r2SCAN+D3(BJ) gives GaMg6Sb [Pmm2] an average DOS within approximately ±0.4 eV of the Fermi level of 0.408 states/eV per atom.
r²SCAN predicts that a neutral vacancy on the Hf sublattice in PdHf2 [I4/mmm] (27-atom supercell) has an average outward displacement of the defect's nearest neighbors of 0.019 angstrom and a displacement d_max of the most displaced host atom of 0.185 angstrom.